With r2SCAN on r2SCAN+rVV10 geometries, we obtain for a C atom (bonded to 2 H, C and S) of intact adsorbed EtSH on clean (110) surface of NiAl (coverage 1.08 per nm²) a Bader atomic charge q(C) in the electronic ground state of -0.10 e, a Bader charge of C with the core hole (hole charge included) of -1.08 e and a number of electrons gained by the adsorbate on core-hole formation from Bader analysis, which overestimates the charge transfer of 0.59.
With transition-state theory on optB88-vdW//r2SCAN+rVV10, we obtain for MoO2Cl2 adsorbed on a full inhibitor layer of acetic acid (bound by AcOH + OH* → C2H3O2* + H2O; 6.7 per nm²) on amorphous HfO2 with 6.7 OH per nm² (1.19 nm² cell) (remark: not checked against measurements; one patch of a glass that a learned potential made; with estimated vibrations) an Arrhenius activation energy for molecular desorption (400 °C) of 1.02 eV, a log10 k_des (k_des in s⁻¹) for desorption of the intact molecule at 250 °C of 8.0, a log10 k_des (k_des in s⁻¹) for desorption of the intact molecule at 400 °C of 10.3 and a log10 k_des (k_des in s⁻¹) for desorption of the intact molecule at 550 °C of 11.6.
Calculations on gas-phase ligand exchange between MoOCl4 and SiH2I2 to form MoOCl3I and SiH2ClI with transition-state theory with Eckart tunneling on ωB97M-V//ωB97X-D3(BJ) (remark: not checked against measurements) yield a log10 of the per-collision reaction probability at 100 °C in the high-pressure limit of -16.0, a log10 of the per-collision reaction probability at 200 °C in the high-pressure limit of -13.9, a log10 of the per-collision reaction probability at 300 °C in the high-pressure limit of -12.5 and a log10 of the per-collision reaction probability at 400 °C in the high-pressure limit of -11.5.
Calculations on SiH3(NiPr2) on CH3-passivated amorphous SiO2 with 4.1 Si-bound CH3 groups per square nanometre (coverage 0.69 per nm², intact) with r2SCAN+rVV10 (remark: one small patch, and a learned potential made the glass) yield an E_def,surf of 0.01 eV, a deformation energy of the adsorbate of 0.01 eV, an interaction energy between the distorted adsorbate and distorted surface of -0.58 eV and an E_ads,nl (nonlocal dispersion part of the adsorption energy) of -0.44 eV.
With r2SCAN+rVV10, we obtain for Hf(OEt)4 adsorbed on Mo(110), with half a layer of O in threefold hollows (2×1) (coverage 0.55 per nm², intact) (remark: not checked against measurements; counts from the monomer, though the vapour can be largely dimers) an adsorbate binding energy Eb (more negative = stronger binding) of -3.18 eV.
Calculations on Si⁻ formation from gaseous Si(NH2) by electron attachment with loss of neutral NH2 with r2SCAN-D4//ωB97X-D3(BJ) (remark: not checked against measurements) yield a thermochemical reaction threshold ΔE(0 K) of 2.77 eV.
Calculations on the reaction SiHCl2* → SiCl2* + H* on Ru/Si-terminated CsCl-type RuSi(110) with RPBE//rev-vdW-DF2 (remark: not checked against measurements) yield a ΔrE for separately adsorbed species of 0.17 eV.
Calculations on body-centered cubic W(110) with one adsorbed Cl atom in each surface cell (114 Å² surface cell) with PBEsol + Boltzmann transport (remark: the same calculation in r2SCAN missed its lab check) yield a surface diffuseness 1 − p (0 = fully specular) of 0.198, a one surface's contribution to (ρ − ρ0)d in a thick film, averaged over all current directions of 2.66 μΩ cm nm, a surface-scattering contribution to the resistivity–thickness product per surface, thick-film limit, current along [001] of 2.72 μΩ cm nm, a surface-scattering contribution to the resistivity–thickness product per surface, thick-film limit, current along [1-10] of 2.61 μΩ cm nm, an effective diffuse-scattering area per defect of 15.7 Å² and an increase in ρt over the clean surface, normalized to 1 defect per nm² of 2.11 μΩ cm nm.
Calculations on the Al_C–As_C complex in diamond (carbon) (in its lowest form at each charge) with HSE06 yield a relaxation volume for q = +2, EF at the VBM of 17.2 Å3, a ΔV_rel (q = +2, EF = EC) of 18.9 Å3, a linear strain dependence of the formation energy under in-plane biaxial tension on (001), defect charge +2, Fermi level pinned at the valence band edge of -888 meV/%, a strain derivative of the defect formation energy for uniaxial stress along [110] (tensile strain positive), charge state +2, EF at the VBM, minimum over defect orientations of -592 meV/% and a formation energy change per unit tensile strain under [110] uniaxial stress, highest value over orientations, q = +2, EF at the valence band maximum of -287 meV/%.
Calculations on the gas-phase dissociation SnMeI2 → SnI2 + CH3 with B2GP-PLYP-D3(BJ)//ωB97X-D3(BJ) (remark: not checked against measurements) yield a dissociation energy at 0 K of 1.00 eV.
With r²SCAN, we obtain for AlAs [F-43m] (in tension along [111], other stresses relaxed) a true stress at 1% tensile strain of 1.39 GPa, a true stress at 2.5% tensile strain of 3.42 GPa, a true stress at 5% tensile strain of 6.63 GPa, a true stress at 7.5% tensile strain of 9.51 GPa, a true stress at 10% tensile strain of 11.9 GPa and a true stress at 12.5% tensile strain of 13.8 GPa.
Calculations on dissociative electron attachment to gas-phase ZrF4(NH3) producing ZrF4⁻ and NH3 with r2SCAN-D4//ωB97X-D3(BJ) (remark: not checked against measurements) yield a thermochemical reaction threshold ΔE(0 K) of 0.36 eV.